Calculated properties

Formula; Space group; Theory; Bulk elastic modulus [GPa]
RbBiMgPdO₆; P6₃22; r2SCAN+rVV10; 54